Calculated properties

ordered Rb0.5K0.5BiO2 (space group C2) | PBEsol | hole mass (harmonic mean over directions) 1.300 m_e | shear modulus (Hill average) 15.65 GPa | Young's modulus (Hill average) 39.57 GPa | Poisson's ratio (Hill average) 0.264 | longitudinal speed of sound in a polycrystal 2.780 km/s
InScZn (space group P-62m) | LDA | density of states within about 0.2 eV of the Fermi level 0.741 states/eV per atom
CaNiGe (space group P4/nmm), (100) surface, 10.3 Å film | r²SCAN | mean distance to the nearest neighbour 2.518 Å | distance between the film's outermost nuclei 8.614 Å | shortest distance between two atoms 2.306 Å
AlInPd3Pt3 (space group C2/m) | PBEsol | volume 15.1 Å³/atom
AuMgY2 (space group P4/mmm), (1 1 0) surface plane, 5.2 Å thick film | mBEEF | density of states within about 0.2 eV of the Fermi level 1.157 states/eV per atom
TaZn4Zr5 (space group P4/mmm) | MACE-MPA-0 (machine-learned potential) (remark: without LO-TO splitting) | highest zone-center phonon 183 cm-1
AlMoSb (space group I4mm), (1 0 0) surface plane, 8.6 Å thick film | r²SCAN | density of states within about 0.2 eV of the Fermi level 0.752 states/eV per atom
ThNiPb (space group F-43m) | PBEsol | bulk modulus 104 GPa